Calculated properties

Formula  Symmetry  Case  Functional  Remark  Result
Ru  P63/mmc  Ca on Ru's site at the coherent twin boundary on (10-12)  r²SCAN  -  Bader charge of Ca (on the tighter site in the fault plane) 1.07 e; distance from Ca to its nearest atom (on the tighter site in the fault plane) 2.614 Å; Bader charge of Ca (far from the fault) 1.14 e; distance from Ca to its nearest atom (far from the fault) 2.74 Å; relaxation volume (far from the fault) 7.9 Å³
CaF2  Fm-3m  vacancy of Ca next to a vacancy of F, charge -1  r²SCAN  -  Bader charge of Ca (mean over 3 atoms 4.0 Å from the defect's centre) 1.69 e; Bader charge of Ca (one atom 4.8 Å from the defect's centre) 1.69 e
an extra Ca atom in organosilicate glass (SiCOH) with CH2 as a quarter of its bridges  -  charge 0, mean over cells' lowest sites  r²SCAN  the glass is a bond-switching model  Bader charge of Ca 1.62 e; net spin moment 0 μB
cubic copper  Fm-3m, cubic  cleavage along a (111) plane doped with Ca at Cu sites, Ca coverage 4.52 atoms nm⁻² or 1 per 4 primitive 1×1 cells, no net cell charge, cleavage through a 2.06 Å interlayer gap, Ca on the relaxed free surface after separation  r²SCAN  -  Bader charge of Ca 1.33 e; shortest Ca-Cu distance 2.879 Å; height of Ca above the outermost host atom 1.38 Å